Simulation summary

hydroxylated monoclinic HfO2(-111), with 2.3 terminal OH and 2.3 bridging OH per nm², surface Hf atom (bonded to 6 O and H; 1.9 Å below the adsorbate-free surface's top heavy atom) beside intact adsorbed SiH3Cl, coverage 0.76 per nm² | r2SCAN ΔSCF on r2SCAN+rVV10 geometries (remark: its lab check passed, but had no case like this; partly dissociated, with a bond stretched by over 18%; its calibration, in a metal, may not carry over; at best metastable, as a reacted form is lower; less sure for a transition metal in a compound) | core-level Hf 4f7/2 binding energy (from the vacuum level of the adsorbate-free surface, calibrated to one measured line): 21.39 eV